DFT results

[r²SCAN ΔSCF on r²SCAN+rVV10 geometries] bare (010) surface of NiSi (space group Pnma, b < a and b < c), I atom (bonded to 2 Ni of the surface) of reacted TiI4 (split into I2Ti (on Ni and Si), I (on Si) and I (on Ni)), coverage 0.89 per nm² (remark: its lab check passed, but had no case like this; the thin slab distorts; the surface is metastable, as it has a lower form; other products may be lower): binding energy of the I 3d5/2 photoemission line (zero at the Fermi level, calibrated using one measured line) = 618.88 eV